Bi2AlSbTe6 (space group #6) | r2SCAN+rVV10 | atomic volume 32.6 Å^3/atom